DFT results

Formula, Space group, Method, Hole effective mass (harmonic mean over directions) [m_e]
Ga7N2P5, I-4m2, r2SCAN meta-GGA, 0.228